{"compound": "Pb3Os2O8", "space_group": "P2, monoclinic", "method": "DFT (r2SCAN)", "atomic volume [Å³ per atom]": 14.8}